{"formula": "cubic K2BiRuO6", "sg": "#225", "xc": "PBEsol", "elastic tensor component C44 [GPa]": 28.55, "maximum spin magnetic moment on a single atom [Bohr magnetons]": 0.607, "polycrystalline shear wave velocity [km/s]": 2.965, "Debye characteristic temperature from elastic data [K]": 403.7}
{"formula": "hexagonal Fe3GaSn2", "sg": "#191", "xc": "MACE-MPA-0 (machine-learned potential)", "remark": "not the ground state", "elastic tensor component C44 [GPa]": 49.91, "VRH Poisson's ratio": 0.277, "polycrystalline longitudinal elastic wave velocity vl [km/s]": 4.841, "polycrystalline shear wave velocity [km/s]": 2.691, "Debye characteristic temperature from elastic data [K]": 346.9}
{"formula": "rhombohedral ordered Cd0.2Hg0.4Zn0.4S", "sg": "#160", "xc": "Stillinger-Weber (force field)", "elastic tensor component C44 [GPa]": 26.48, "VRH Poisson's ratio": 0.328, "polycrystalline longitudinal elastic wave velocity vl [km/s]": 4.575, "polycrystalline shear wave velocity [km/s]": 2.315, "Debye characteristic temperature from elastic data [K]": 272.5}
{"formula": "hexagonal magnesium boron nitride", "xc": "PET-OMat-S (machine-learned potential)", "elastic tensor component C44 [GPa]": 10.66, "VRH Poisson's ratio": 0.383, "polycrystalline longitudinal elastic wave velocity vl [km/s]": 7.547, "polycrystalline shear wave velocity [km/s]": 3.286, "Debye characteristic temperature from elastic data [K]": 474.0}